First-principles data

## TiCrWN3 (P3m1), under an applied pressure of 6 GPa
LAK results
DOS within ~0.2 eV of EF: 0.352 states/eV per atom
spin polarization near the Fermi level: -33.99 %
largest local magnetic moment (spin contribution): 2.464 μ_B

## SbB2N3 (C2/m)
rev-vdW-DF2 results
atomic volume: 12.4 Å^3/atom

## YBa2Cu3O7 (Pmmm), +1% uniaxial strain along [100]
DFT (PBEsol) results
tension-positive uniaxial stress: 1.323 GPa

## CrPdOSe (Pm), under uniaxial strain of +0.8% in the [001] direction
DFT-LDA results
maximum first-shell Pd–neighbour separation r_max: 2.048 angstrom
average Poisson strain: -0.409 %

## RbYCr2O6 (P4/mmm), spin polarisation off
DFT-LDA results
calculated band gap: 0.00 eV

## NbZrO4 (P-4m2), (100)-plane biaxial strain: +1%
PET-OMat-S (machine-learned potential) results
atomic volume: 11.4 Å^3/atom

## HfWN2 (P-6m2)
DFT (PBE) results
ΔEf: -0.78 eV per atom

## CHf2O6 (C222)
DFT (PBEsol) results
volumetric mass density: 4.906 g/cm³
mean NN distance: 1.624 angstrom
length of lattice vector a: 5.762 angstrom
b lattice parameter: 9.020 angstrom
c: 6.056 angstrom
avg. NN distance at the C site (4 neighbors): 1.383 angstrom

## In2CS (R3m)
SevenNet-l3i5+D3(BJ) (machine-learned potential) results
ΔEf: 0.12 eV per atom

## NbCrCN (P3m1)
MACE-MPA-0 (machine-learned potential) results
remark: without LO-TO splitting
highest phonon wavenumber at q = 0 (without LO–TO splitting): 440 1/cm

## Sr2SnPbO6 (Pmm2)
DFT (PBEsol) results
ΔEf: -1.99 eV per atom

## Tl2Te5 (I4/m), (110)-plane biaxial strain: -1.6%
DFT (PBEsol) results
atomic volume: 32.5 Å^3/atom

## Pb2ZrSnO6 (Pmm2)
HSE06@PBE results
remark: doubtful: the k-points may have missed a band edge, or a crossing of bands
calculated band gap: 3.92 eV

## C11b NbSi2 (I4/mmm)
DFT-LDA results
remark: without LO-TO splitting
highest phonon wavenumber at q = 0 (without LO–TO splitting): 332 1/cm

## TaWMo2P4 (Pmm2)
DFT (r2SCAN) results
DOS within ~0.2 eV of EF: 0.374 states/eV per atom

## Co2NiAl (Fm-3m), under an applied pressure of 6 GPa
vdW-DF-cx results
magnetic moment: 0.55 μ_B/atom